Simulation summary

1. La2FeSi [R3m]: r2SCAN+rVV10 computed layer band gap 0.00 eV